| Compound | Space group | Method | a [Å] | c [Å] | Crystallographic density D_x [g/cm^3] | Mean NN distance [Å] | Shortest interatomic distance [Å] |
|---|---|---|---|---|---|---|---|
| ZrMoN | P4/nmm | r2SCAN | 3.214 | 7.819 | 8.275 | 2.227 | 2.201 |